First-principles data

| Formula | Case | Theory | Result |
|---|---|---|---|
| the transition state of the gas-phase ligand exchange SiH2(OCH3)2 + BH3 → SiH3OCH3 + BH2OCH3 | singlet path | ωB97X-D3(BJ) | distance between the Si and O atoms of the bond being broken 2.17 Å; Mayer bond order for the Si-O bond being cleaved 0.34; distance between the B and H atoms of the bond being broken 1.42 Å; Mayer bond order for the B-H bond being cleaved 0.40; r(Si–H) for the bond being formed 1.58 Å; Si–H Mayer bond order (forming bond) 0.56 |
| second transition state in the aqueous cleavage of the Si-O bond of Si(CH2OH)(OH)2-OSiH3 (a cluster model of a low-k film or a silane's monolayer) by HF with H3O⁺ | 3 further explicit waters, etchant at 1 mol/L, its parts already together, associative path; at this point: H transfer | B3LYP-D4/C-PCM | Si–O distance to the leaving group 1.847 Å; modulus of the imaginary frequency ωi 577 cm-1 |
| intermediate formed during F⁻-induced Si–O scission of the SiO2 model cluster Si(OH)2F-OSi(OH)3 in water | 6 further explicit waters, etchant at 1 mol/L, associative path; at this point: adduct | B3LYP-D4/C-PCM | Si–O distance to the leaving group 1.655 Å |
| the fourth transition state in the aqueous cleavage of the Si-O bond of SiF3-OSn(OH)3 (a cluster model of a silicate of Sn) by H3PO4 | 3 further explicit waters, etchant at 1 mol/L, associative path; at this point: H transfer | B3LYP-D4/C-PCM | Si–O distance to the leaving group 1.855 Å; modulus of the imaginary frequency ωi 402 cm-1 |